Simulation summary

## tetragonal ZrAgGa₂ (P4/mmm), biaxially strained by +3% in the (001) plane
r2SCAN meta-GGA results
remark: without LO-TO splitting
ω_max(Γ): 210 cm-1

## tetragonal ScSbTe (P4/nmm)
rSCAN results
density of electronic states g(E) within roughly 0.2 eV on either side of the Fermi level: 0.474 states/eV per atom

## Heusler NbNi₂Ga (Fm3̄m)
DFT (PBEsol) results
remark: without LO-TO splitting
ω_max(Γ): 200 cm-1

## orthorhombic RhCu (Amm2)
r2SCAN+rVV10 results
density of electronic states g(E) within roughly 0.2 eV on either side of the Fermi level: 1.273 states/eV per atom

## trigonal Ba₃Sn₂PbO₉ (P3̄m1)
r2SCAN+rVV10 results
ΔHf: -2.4 eV/atom

## trigonal BeZn₂S₃ (P3m1), under 1 GPa pressure
CHGNet 0.3.0 (machine-learned potential) results
lowest optical phonon frequency at Γ (imaginary shown as negative): 63.63 cm-1

## TlScF6 (R-3), at 10 GPa
HSE06 hybrid DFT results
calculated minimum direct band gap: 6.402 eV

## tetragonal K₂Ba₂BiSb (P4̄m2), biaxially strained by -0.75% in the (100) plane
r2SCAN meta-GGA results
unit-cell parameter c: 16.50 Å
density: 3.992 g/cm3
mean nearest-neighbour distance: 3.576 Å
min. Sb–1NN distance: 3.561 Å
distance from Sb to its farthest first-shell neighbor: 3.589 Å
out-of-plane strain normal to (100): 0.630 %